[DFT-PBE] BeZnS₂ (P3m1): bulk elastic modulus = 78 GPa